compound & space group & theory & isomer shift δ(¹²¹Sb) [mm/s] \\
\hline
InSbSe$_4$ & P2/m & r2SCAN, calibrated & -2.98 \\
Sr3Fe3SbSi2O14 & P321 & r2SCAN+rVV10, calibrated & 8.13 \\